Simulation summary

α-cristobalite SiO2(101) slab bearing 4.9 single silanols (≡Si-OH) per square nanometer of surface, band of the bend of OH bonded to Si (the higher in wavenumber of 2 such; one mode per cell) at the reacting site after the step O-HfBr3* + H2O → O-HfBr2(OH)* + HBr (earlier: HfBr4 binds at O-H and loses Br as HBr), slab model with a cell area of 1.6 nm² by rev-vdW-DF2 (remark: such values missed their lab check in r2SCAN+rVV10; the product may have lower forms) -> harmonic vibrational frequency 1023 cm⁻¹